DFT results

According to WC, half-Heusler ErPtBi ((001) biaxial strain, ε = -2%) (remark: doubtful: the run may have ended in a false, metastable or unconverged electronic or spin state) has a net moment of 0.90 μB/atom.

According to LAK, LaAlH$_6$ (space group Fm$\bar{3}$m) has a volume of 16.0 Å³/atom.

At the r2SCAN level, TaVSn (space group Imma) (remark: without LO-TO splitting) shows a top optical phonon of 400 cm-1.

At the r2SCAN+D3(BJ) level, Sc2H2FBr3 (space group P3m1) shows a hole mass (harmonic mean over directions) of 1.428 m_e.

According to SCAN, NbCo$_2$Cu (space group Fm$\bar{3}$m) (+1.5% (001) biaxial strain, out-of-plane dimension fixed) has a density of states within about 0.2 eV of the Fermi level of 0.342 states/eV per atom, a mean Fermi velocity of 3.164 10⁵ m/s, an energy relative to the unstrained cell of 7.829 meV/atom and a mean in-plane stress, positive in tension of 7.139 GPa.

At the r2SCAN+SOC level, Y$_2$ScGaN$_4$ (space group Pmmm) shows an energy of formation of -1.39 eV/atom.

According to GFN1-xTB (tight binding), Al2Ga2SbAs3 (space group Pmm2) has a volume of 23.9 Å³/atom.

At the PBEsol level, CuAl$_5$ (space group I4/mcm) shows a bulk modulus of 88 GPa.

According to LDA, BaIrNiCu (space group R3m) has a volume of 19.9 Å³/atom.

According to SCAN, hcp In (space group P6$_3$/mmc) has a density of states within about 0.2 eV of the Fermi level of 0.432 states/eV per atom and a mean Fermi velocity of 15.11 10⁵ m/s.

At the LDA level, NaAg$_2$BiBr$_6$ (space group R3) shows a mean electron mass of 0.68 m_e.

At the MACE-MPA-0 (machine-learned potential) level, CsYIn$_2$I$_4$Br$_2$ (space group P1) shows an energy of formation of -1.34 eV/atom.

At the PBEsol level, Cd$_5$Ag (space group P$\bar{6}$m2) shows a lowest optical phonon at the zone centre (negative if imaginary) of 35.27 cm⁻¹, a resistivity from phonons at 300 K (in the basal plane) of 6.066 μΩ cm, a resistivity from phonons at 300 K (along c) of 5.881 μΩ cm, an electron-phonon coupling constant λ of 0.246 and an electrons' mean free path at 300 K of 24.44 nm.

According to PET-OMat-S+D3(BJ) (machine-learned potential), half-Heusler TiCoAs (space group F$\bar{4}$3m) (at a pressure of 12 GPa) has a mean lattice thermal conductivity at 300 K of 43.62 W/(m K) and a mean lattice thermal conductivity at 300 K with a single isotope of each element of 44.59 W/(m K).

At the AM05 level, TiNiIrSn (space group I$\bar{4}$m2) shows an energy of formation of -0.51 eV/atom.

At the HSE06 level, Cd5Se3Te2 (space group R3m) (+1.5% uniaxial strain along [0001], other dimensions held) shows a mean distance to the nearest neighbour of 2.710 Å, a shortest distance from Se to its first shell of neighbours of 2.674 Å and a longest distance from Se to its first shell of neighbours of 2.712 Å.